[a mean-field microkinetic model on RPBE//rev-vdW-DF2 (worse than guessing on published processes)] thermal atomic layer deposition of NiSi on the Ni/Si-terminated NiSi(111) surface with sequential pulses of allyl(cyclopentadienyl)nickel and SiH4, doses: 10 Pa for 2 s then 100 Pa for 10 s, with 5 s purges (remark: this model missed its lab check; the model has no sink for the precursor's carbon, so any that stays limits growth; no growth of NiSi; that may be false, as this functional puts deposition too far uphill): net Ni gain per ALD cycle at a substrate temperature of 100 °C = 0.00 atoms/nm², net Si gain per ALD cycle at a substrate temperature of 100 °C = 0.00 atoms/nm²
[a mean-field microkinetic model on RPBE//rev-vdW-DF2 (worse than guessing on published processes)] thermal ALD of NiSi2 on Si-terminated NiSi2(111) from Ni(dmap)2, then SiCl4, then H2, doses: 10 Pa for 2 s then 100 Pa for 10 s then 100 Pa for 10 s, with 5 s purges, dmap: 1-dimethylamino-2-propoxide (remark: this model missed its lab check; growth from the precursor alone may be false; the model has no sink for the precursor's carbon, so any that stays limits growth; some by-products' volatility is assumed; saturation is unsure, as dense layers rebuild the surface; no growth of NiSi2; that may be false, as this functional puts deposition too far uphill): net Ni gain per ALD cycle at a substrate temperature of 400 °C = 0.00 atoms/nm², net Si gain per ALD cycle at a substrate temperature of 400 °C = 0.00 atoms/nm²
[a mean-field microkinetic model on r²SCAN+rVV10//rev-vdW-DF2 (worse than guessing on published processes)] thermal ALD of Ni2Si on Ni-terminated δ-Ni2Si(100) (axes b < a < c) from NiCl2, then SiCl4, then H2, doses: 10 Pa for 2 s then 100 Pa for 10 s then 100 Pa for 10 s, with 5 s purges (remark: this model missed its lab check; growth from the precursor alone may be false; self-limited growth, off the film's composition; the amount may depend on the film's assumed reach): net Ni gain per ALD cycle at a substrate temperature of 400 °C = 2.0 atoms/nm², net Si gain per ALD cycle at a substrate temperature of 400 °C = 0.64 atoms/nm²